{"formula": "BaPdV2O8", "sg": "P-3", "xc": "r²SCAN", "electron effective mass m* [m_e]": 8.20}